Computed values

Crystal  Space group  System  Functional  Remark  Ionization energy [eV]
Sr2MgBi2 (110)  Cmc21  9.4 Å thick layer  HISS  -  3.41
Rb2LiAs (010)  Cmcm  20.5 Å thick layer  rMS-RPBEl  -  2.35
Pb5Sn2Se7 (010)  C2/m  13.4 Å thick layer  LDA  -  4.61
Cu2ZnSiS3Te (010)  Cm  3.8 Å thick layer  HSE06  -  6.05
LaHBr2  P63/mmc  sheet, 2-layer-thick film  EV93  -  6.90
Ba2HgSbBi  Cmc21  (100) surface, 9.8 Å film  PBEsol  -  3.71
HgZn3Se4 (11-20)  P3m1  8.1 Å thick layer  optB88-vdW  -  5.93
SrAg2GeS4  I222  (001) surface, 3.8 Å film  mBEEF  -  5.90
cadmium oxide (100)  I4/m  9.0 Å thick layer  r2SCAN  -  5.14
nickel diselenide  P-3m1  sheet, thickness 1 layer  HISS  doubtful: this k-mesh is coarse for a metal  5.45
GaNbO4  P2/c  (001) surface, 12.4 Å film  HISS+SOC  -  8.59
Ag2AuGaF6 (010)  C2/m  12.8 Å thick layer  HSE06  -  7.50